Computed values

Crystal  Symmetry  Case  Functional  Result
Heusler MnNi2Ge  #225  at 10 GPa  PBE  magnetization M 0.95 μ_B/atom
Li2TaNbO6  #5  +2% uniaxial strain along [001]  PBEsol  volume 12.2 A^3/atom